First-principles data

We ran r2SCAN on purple plague (AuAl2) (biaxial ε_∥ = +2.4%, (001) plane) (remark: without LO-TO splitting) and found that its highest Γ-point phonon frequency is 285 cm-1. We ran r2SCAN on tetragonal MgZn2Se3 (space group No. 115) (remark: without LO-TO splitting) and found that its highest Γ-point phonon frequency is 347 cm-1. We ran r2SCAN on NbTiMn4 (space group F-43m) (remark: doubtful; without LO-TO splitting) and found that its highest Γ-point phonon frequency is 384 cm-1. We ran r2SCAN on GaAlPSb (space group P-4m2) (at 4.5 GPa) (remark: without LO-TO splitting) and found that its highest Γ-point phonon frequency is 427 cm-1.